First-principles data

crystal & space group & system & functional & remark & result \\
\hline
TiSi2 & Fddd & Ge migration by the interstitial mechanism, axes a < b < c & PBEsol on r2SCAN geometries & not checked against measurements & migration barrier (along [100]) 0.65 eV; migration barrier (in all three dimensions) 0.89 eV; solution energy at the highest saddle (against bulk Ge) 3.30 eV \\
cubic HfN & Fm-3m, no. 225 & Al diffusing interstitially & PBEsol on r2SCAN geometries & not checked against measurements & migration barrier (in all three dimensions) 2.02 eV; solution energy at the highest saddle (against bulk Al) 11.41 eV; energy of the true interstitial above the lowest form, where it takes a host atom's site 0.10 eV; migration barrier as a true interstitial, never resting on a host atom's site 1.92 eV \\